Simulation summary

Crystal; Case; Method; Remark; Result
Ru(0001) under 3% of biaxial compression; -; r²SCAN+rVV10; -; d-band center εd (top-layer Ru, vs. EF) -1.70 eV
wurtzite aluminum nitride; substitutional C on the Al site, charge -2, spin 1/2, about Cs symmetry, nucleus: N with 4 Al at 1.80 to 2.16 Å, 2.78 Å from the atom with the most spin; HSE06 hybrid DFT; this charge is never the stable one; "a_iso(¹⁴N) 12.6 MHz; ¹⁴N dipolar HFCC A_dip (A∥ = A_iso + 2A_dip) 2.45 MHz; quadrupolar coupling constant CQ for nitrogen-14 -0.47 MHz; EFG asymmetry parameter η 0.20; local spin population from Voronoi analysis 0.047 electrons; spin-up minus spin-down s occupation in the atom's PAW sphere 0.005 electrons"
fluorinated monoclinic ZrO₂(001) carrying 7.5 μ-F per nm², after 7.5 HF per nm² have adsorbed; simulation cell with a 1.07 nm² cross-section parallel to the surface; HSE06//r²SCAN+rVV10; a rebuilt layer, which a real surface needn't reach; vacuum potential energy step change from the unmodified surface, relative to the deep-slab potential -0.19 eV
vicinal 4H-SiC(0001̄) surface with bilayer steps and H termination; "reaction SiH4(g) + H* → SiH3* + H2(g) (exchange with a surface group; the molecule's Si atom gives one of its own H atoms to the leaving group, and takes the surface's) at a surface Si atom at a step's edge, cell cross-section 2.62 nm² parallel to the surface"; transition-state theory on ωB97M-V//r²SCAN+rVV10 with a CCSD(T) cluster correction; not checked against measurements; "log10(rate/s⁻¹) per free site from the gas at 1 Torr, 1100 °C -2.8; log10(rate/s⁻¹) per free site from the gas at 1 Torr, 1350 °C -1.4; log10(rate/s⁻¹) per free site from the gas at 1 Torr, 1600 °C -0.4"
Cl on O's site in amorphous In-Ga-Zn oxide (In:Ga:Zn = 1:4:1); at an O site originally bonded to Ga at 1.91 Å, Zn at 1.92 Å, In at 2.44 Å, Fermi level at the conduction band minimum, against ½Cl2 and ½O2; HISS; "a learned potential made the glass; not checked against measurements; one site in one model"; formation energy at charge +1 1.77 eV
wurtzite ZnO(0001) surface hydroxylated with 5.6 OH/nm² at bridging sites; reaction SiMe3(NMe2) → SiMe3* + NMe2* (SiMe3(NMe2) = (dimethylamino)trimethylsilane), cell footprint 1.08 nm²; r²SCAN+rVV10; "this method missed its lab check on barriers; includes a rearrangement of the surface; the polar slab has an unscreened field; the saddle may be that of another motion"; ΔE‡ (from the adsorbed state) 0.62 eV
In-Ga-Zn oxide (amorphous, 1:1:4 metal atomic ratio); "O atom (bonded to 1 In and 3 Zn; 3.07 Å from the defect) at an O vacancy holding one H (charge +1; as H on metal; the missing O was bonded to 4 Zn; nearest metals Zn at 1.9 Å, Zn at 2.1 Å, Zn at 2.4 Å, Zn at 2.8 Å and Zn at 2.9 Å)"; LAK on r²SCAN geometries; "such values missed their lab check; a learned potential made the glass"; C_Q(¹⁷O) -2.80 MHz
rock salt Al0.75Sc0.25N with Ga on 16.7% of the cation sites; stress-free, one quasi-random Al28Sc12Ga8N48 cell; r²SCAN+rVV10; -; cell volume normalized per cation site 18.49 Å^3
Al(acac) adsorbed on Mo(110); acac: acetylacetonate; r²SCAN+rVV10//rev-vdW-DF2; the same calculation in rev-vdW-DF2 missed its lab check; E_form using solid Al and CH₄, H₂O and H₂ gases as references 1.88 eV
hydrogenated amorphous silicon nitride (a-SiN:H, 20 at.% H, Si₄₄N₆₂H₂₆ supercell); reaction Si-N + NH3 → Si-NH2 + H-N of one molecule with one Si-N bond, typical-bond average, N = 3; rev-vdW-DF2 on r²SCAN+rVV10 geometries; "the same calculation in r2SCAN+rVV10 missed its lab check on reaction energies; the glass is a bond-switching model; at some sites the attacked bond doesn't fully break"; E(product) − E(empty glass) − E(free molecule) 2.40 eV
gas-phase EI fragmentation AlH₃ + e⁻ → [AlH₂]⁺ + H + 2e⁻; -; CCSD(T)//ωB97X-D3(BJ); not checked against measurements; thermochemical reaction threshold ΔE(0 K) 10.69 eV
reaction Cu(acac)2* + H* → Cu(acac)* + Hacac* on Al-terminated θ-CuAl2(001); Hacac: acetylacetone (enol), acac: acetylacetonate; harmonic transition-state theory on RPBE//rev-vdW-DF2; "a bond is so stretched that an adsorbate may be little more than its pieces; the barrier may be far too high, as the path may not begin at the reactant's lowest pose"; "log10 of the forward reaction rate per site in s⁻¹ at unit coverages and 200 °C -8.0; log10 of the forward reaction rate per site in s⁻¹ at unit coverages and 300 °C -4.3; log10 of the forward reaction rate per site in s⁻¹ at unit coverages and 400 °C -1.6"
polar orthorhombic (Pca21) ZrO2 with La on 3.12% of the cation sites and Cl on 1.56% of the anion sites; stress-free, one quasi-random Zr31LaO63Cl cell; DFT-LDA; -; "mean static relative permittivity at constant strain 25.1; static dielectric constant along the long a axis at fixed strain 21.7; clamped static relative permittivity along b 27.6; static k value along the polar c axis at fixed strain 26.0"
amorphous SiO₂ with 4.1 OH/nm²; "band of the bend of OH bonded to Si (the 3rd highest in wavenumber of 3 such; 4 modes per cell) at the reacting site before the step O-H* + SiMe3Cl → O-SiMe3* + HCl, cell covering 1.5 square nanometres"; r²SCAN+rVV10; "such values missed their lab check in r2SCAN+rVV10; one small patch, and a learned potential made the glass"; "harmonic wave number of the lowest-energy mode in the band 848 cm^-1; maximum harmonic wavenumber among the band's modes 919 cm^-1"
one added water molecule (whole or as two hydroxyls) in amorphous In-Ga oxide (In:Ga = 1:2); at a site beside a void where it rests at charge 0 as two hydroxyls, with O bonded to Ga at 1.85 Å, Ga at 1.87 Å, and O bonded to In at 2.18 Å, In at 2.22 Å, Ga at 2.25 Å, Fermi level at the conduction band minimum, against water vapour; DD-PBE0; "a learned potential made the glass; not checked against measurements, and a related check on crystals missed; without dispersion; one site in one model"; formation energy at charge 0 -0.18 eV
HF on clean IrO₂(110); coverage 0.83 per nm², reacted: split into F (on Ir) and H (on O), 1 F-H bond opened; r²SCAN+rVV10; the thin slab distorts; "summed Bader charge over the original adsorbate atoms 0.00 e; change in work function on adsorption (ΔΦ) 0.12 eV"